[LDA against the same mixture relaxed again] Al₃Ru₄Ta in Im3̄m, compare: mixture: energy in LDA above the mixture of its competing phases = 19 meV per atom